Intact adsorbed BF3 on pristine (001) facet of m-HfO₂ (areal coverage of 0.95 per square nanometer) was studied in r2SCAN on r2SCAN+rVV10 geometries (remark: the surface is metastable, as it has a lower form; partly dissociated, with a bond stretched by over 18%; at best metastable, as a reacted form is lower; a bond of the surface opens), where its shift of the vacuum level by the adsorbate (relative to the adsorbate-free surface) equals 0.63 eV.
phosphorus substituting for silicon with added hydrogen close to the interface between HfO₂ and Si(001) (0.4 Å deep in Si, interface 1, top HfO₂/Si(001) interface) was studied in DFT (r2SCAN) (remark: one site in one model; includes a wider rearrangement of the stack; the passivant doesn't stay bonded at the defect; not checked against measurements), where its binding energy (positive if bound) relative to interstitial H 7.9 Å into the Si (Fermi level at the VBM of Si) equals 0.56 eV.
Within r2SCAN on HSE06 geometries, Li_Al-Zn_Al in w-AlN (charge 0, spin 3/2, about Cs symmetry, nucleus: Al with 4 N at 1.87 to 1.89 Å, 1.89 Å from the atom with the most spin, mean of 2 alike, the lower in isotropic coupling's size of 2 such) (remark: the isotropic part lacks core polarization) is found to have an isotropic ²⁷Al hyperfine coupling a of -8.62 MHz and an axial ²⁷Al hyperfine coupling b (A∥ = a + 2b) of 0.29 MHz.
the addition channel of the gas-phase MoOCl₃ + HI reaction leading to Mo(OH)Cl₃I was studied in ωB97X-D3(BJ), where its reaction entropy at 298 K and 1 bar equals -150.4 J/(mol K) and its zero-point contribution to the reaction enthalpy equals 15.5 kJ/mol.